Simulation summary

Pb2Sn2CaS5 (Imm2); PET-MAD-S 1.6 (machine-learned potential) (remark: doubtful: the cell and its end members may not have kept one structure); mixing energy relative to CaPb4S5 and CaSn4S5 in the Immm structure 4.138 meV per atom